{"formula": "GaAl4Sb5", "sg": "R3m", "case": "neutral Ga interstitial, 40-atom cell, from the pure elements", "xc": "GGA-PBEsol", "defect formation enthalpy ΔHf [eV]": 1.45}
{"formula": "titanium iridium oxide TiIrO4", "sg": "Cmmm", "case": "neutral titanium vacancy, 24-atom supercell, elemental reference states", "xc": "SevenNet-0 (machine-learned potential)", "defect formation enthalpy ΔHf [eV]": 9.13}